When the reaction Ru(chd)(C6H5)* + H2 → Ru(C6H5)(H2)* + chd (with the co-reactant's H-H bond parted) on Cu2O(100) with 5.6 bridging OH per nm² (a model of copper's native oxide), carrying the product of Ru(C6H6)(chd) → C12H13Ru* + H* (by C-H scission, and then H2O leaves to the gas, taking the surface's OH with it) (1.43 nm² cell) is calculated with r²SCAN+rVV10 (remark: not checked against measurements; the precursor's own reaction is doubtful), the energy change of reaction from isolated reactants to adsorbed products is 0.46 eV, the energy of the separated products relative to the separated reactants is 1.22 eV and the desorption energy of the gaseous by-product is 0.76 eV.
When the reaction RuO4 → RuO3* + O* at a full inhibitor layer of (dimethylamino)dimethyl(octyl)silane (bound by SiMe2(nOct)(NMe2) → SiC12H28N* + ½ H2; 1.9 per nm²), less one molecule per cell, on bare Ru(0001) surface (1.57 nm² periodic slab model) is calculated with optB88-vdW//r²SCAN+rVV10 (remark: not checked against measurements; its electronic state is in doubt; the reference layer relaxed to a lower form), the energy change of reaction from isolated reactants to adsorbed products is -5.10 eV.